Calculations on tetragonal Zn3PdSc4 (space group No. 123) with r²SCAN yield a bulk resistivity times mean free path along the axis where the product is largest of 14.6 ×10⁻¹⁶ Ω m².
Calculations on NpBr4F (space group I4/m) with r2SCAN+rVV10 yield a net magnetic moment μ of 0.33 μB/atom.
With r²SCAN, we obtain for hexagonal IrNiTa (space group No. 194) an absorption cross section per particle volume (C_abs/V) for a small sphere immersed in water, 400 to 700 nm of 7.7 μm²/μm³ and an absorption cross section per particle volume (C_abs/V) for a small sphere immersed in water, 700 to 1350 nm of 4.3 μm²/μm³.
Calculations on orthorhombic RhCoCr2 (space group No. 47) with r²SCAN yield an absorption cross section per particle volume (C_abs/V) for a small sphere immersed in water, 400 to 700 nm of 10 μm²/μm³ and an absorption cross section per particle volume (C_abs/V) for a small sphere immersed in water, 700 to 1350 nm of 4.5 μm²/μm³.
With r²SCAN, we obtain for ThAu (space group Cmcm) a plasma frequency of 3.90 eV, a √⟨v_F²⟩ of 4.37 ×10⁵ m/s, a product of electrical resistivity ρ and carrier mean free path λ of 15.9 ×10⁻¹⁶ Ω m², a plasma frequency along the direction where it is lowest of 3.13 eV, a ħω_p (max) of 4.36 eV and a product of resistivity and electron mean free path along the most favourable axis of 13.3 ×10⁻¹⁶ Ω m².
Calculations on orthorhombic ZnSc3 (space group No. 74) with r²SCAN yield a net magnetization of 0.097 T and a spin polarization at the Fermi level of 56 %.
With r²SCAN, we obtain for the 155Gd Mössbauer spectrum of tetragonal Gd10S19 (space group No. 86) a ⟨δ⟩ relative to the SmPd3 source of 0.60 mm/s.
With r2SCAN+rVV10, we obtain for triclinic In2HgCs2Br6 (space group No. 2) an In NQCC (absolute value) of 305 MHz and a highest ν_NQR(In) of 50.8 MHz.